Computed values

- Si40O70 model of amorphous SiOₓ with x = 1.75, reaction Si-O + HBr → Si-Br + H-O of one molecule with one Si-O bond, at one 1.63 Å bond picked for a low transition state, with the attacked Si bonded to 3 O and 1 Si, and the leaving O to 2 Si at an angle of 129° to the bond, with the molecule beside it, before it reacts: r2SCAN+rVV10 (remark: the glass is a bond-switching model) Bader charge on the attacked Si atom 2.44 e, Bader charge on the leaving O atom -1.63 e, Bader charge of the molecule-derived Br -0.11 e, AIM charge on the hydrogen atom being transferred 0.14 e
- OSG (SiCOH) with one methyl group per Si atom (modeled as Si22C22O33H66), reaction Si-O + H2S → Si-SH + H-O of one molecule with one Si-O bond, at one 1.65 Å bond picked for a low product, with the attacked Si bonded to 3 O and 1 C, and the leaving O to 2 Si at an angle of 128° to the bond, at the transition state: r2SCAN+rVV10 (remark: the glass is a bond-switching model) Bader charge on the attacked Si atom 2.96 e, Bader charge on the leaving O atom -1.50 e, Bader charge of the molecule-derived S -0.53 e, AIM charge on the hydrogen atom being transferred 0.61 e
- hydrogenated amorphous silicon carbide (SiC:H) with 42% H (modelled as Si40C44H60), reaction Si-H + HBr → Si-Br + H2 of one molecule with one Si-H bond, at one 1.49 Å bond picked for a low transition state, with the attacked Si bonded to 1 H and 3 C, and the leaving H to 1 Si, with the molecule beside it, before it reacts: r2SCAN+rVV10 (remark: the glass is a bond-switching model) Bader charge on the attacked Si atom 2.72 e, Bader charge on the leaving H atom -0.65 e, Bader charge of the molecule-derived Br -0.23 e, AIM charge on the hydrogen atom being transferred 0.20 e
- amorphous SiOCN with 11% H (modelled as Si40O40N18C10H14), reaction Si-O + HBr → Si-Br + H-O of one molecule with one Si-O bond, at one 1.61 Å bond picked as typical, with the attacked Si bonded to 2 O, 1 N and 1 C, and the leaving O to 2 Si at an angle of 152° to the bond, in the product: r2SCAN+rVV10 (remark: the glass is a bond-switching model; the attacked bond doesn't fully break) Bader charge on the attacked Si atom 2.98 e, Bader charge on the leaving O atom -1.57 e, Bader charge of the molecule-derived Br -0.68 e, AIM charge on the hydrogen atom being transferred 0.68 e
- Si44O66 model of amorphous SiOₓ with x = 1.5, reaction Si-O + NH3 → Si-NH2 + H-O of one molecule with one Si-O bond, at one 1.63 Å bond picked for a low transition state, with the attacked Si bonded to 3 O and 1 Si, and the leaving O to 2 Si at an angle of 157° to the bond, before the molecule comes: r2SCAN+rVV10 (remark: the glass is a bond-switching model) Bader charge on the attacked Si atom 2.76 e, Bader charge on the leaving O atom -1.64 e
- amorphous HfSiO4, reaction Si-O + HBr → Si-Br + H-O of one molecule with one Si-O bond, at one 1.62 Å bond picked as typical, with the attacked Si bonded to 4 O, and the leaving O to 2 Si at an angle of 138° to the bond, with the molecule beside it, before it reacts: r2SCAN+rVV10 (remark: a learned potential made the glass) Bader charge on the attacked Si atom 3.26 e, Bader charge on the leaving O atom -1.64 e, Bader charge of the molecule-derived Br -0.13 e, AIM charge on the hydrogen atom being transferred 0.16 e
- amorphous SiO2 of ordinary density, built by bond switching, reaction Si-O + H2 → Si-H + H-O of one molecule with one Si-O bond, at one 1.62 Å bond picked as typical, with the attacked Si bonded to 4 O, and the leaving O to 2 Si at an angle of 127° to the bond, at the transition state: r2SCAN+rVV10 (remark: the glass is a bond-switching model) Bader charge on the attacked Si atom 3.20 e, Bader charge on the leaving O atom -1.52 e, net Bader charge on the reacting molecule's attacking H -0.61 e, AIM charge on the hydrogen atom being transferred 0.56 e
- organosilicate glass (SiCOH) with one methyl group to three Si (modelled as Si30C10O55H30), reaction Si-O + HBr → Si-Br + H-O of one molecule with one Si-O bond, at one 1.62 Å bond picked for a low transition state, with the attacked Si bonded to 4 O, and the leaving O to 2 Si at an angle of 122° to the bond, at the transition state: r2SCAN+rVV10 (remark: the glass is a bond-switching model; the attacked bond doesn't fully break) Bader charge on the attacked Si atom 3.18 e, Bader charge on the leaving O atom -1.55 e, Bader charge of the molecule-derived Br -0.63 e, AIM charge on the hydrogen atom being transferred 0.61 e
- amorphous porous organosilicate (SiCOH) with a 2:3 molar ratio of methyl groups to silicon (Si27C18O45H54 structural model), reaction Si-CH3 + HBr → Si-Br + CH4 of one molecule with one Si-CH3 bond, at one 1.84 Å bond picked for a low product, with the attacked Si bonded to 3 O and 1 C, and the leaving C to 3 H and 1 Si at angles of 110°, 111° and 111° to the bond, before the molecule comes: r2SCAN+rVV10 (remark: the glass is a bond-switching model) Bader charge on the attacked Si atom 3.16 e, Bader charge on the leaving C atom -0.74 e
- hydrogenated a-SiCN containing 21 atom % H (Si46N32C26H28 supercell), reaction Si-H + HCl → Si-Cl + H2 of one molecule with one Si-H bond, at one 1.49 Å bond picked for a low transition state, with the attacked Si bonded to 1 H and 3 C, and the leaving H to 1 Si, before the molecule comes: r2SCAN+rVV10 (remark: the glass is a bond-switching model) Bader charge on the attacked Si atom 2.72 e, Bader charge on the leaving H atom -0.67 e
- non-crystalline Si2N2O, reaction Si-N + CH3OH → Si-OCH3 + H-N of one molecule with one Si-N bond, at one 1.75 Å bond picked as typical, with the attacked Si bonded to 1 O and 3 N, and the leaving N to 3 Si at angles of 87° and 134° to the bond, before the molecule comes: r2SCAN+rVV10 (remark: a learned potential made the glass) Bader charge on the attacked Si atom 3.13 e, Bader charge on the leaving N atom -2.26 e
- P-doped silica glass (PSG, atomic P/Si = 1/8, Si32P4O74 supercell), reaction Si-O + H2S → Si-SH + H-O of one molecule with one Si-O bond, molecule alongside, prior to cleavage of one 1.63 Å bond chosen for its low-lying saddle point, between the attacked Si (bonded to 4 O) and the leaving O (bonded to 2 Si, angle at O 127°): r2SCAN+rVV10 (remark: the glass is a bond-switching model) Bader charge on the attacked Si atom 3.27 e, Bader charge on the leaving O atom -1.63 e, Bader charge of the molecule-derived S 0.06 e, AIM charge on the hydrogen atom being transferred -0.01 e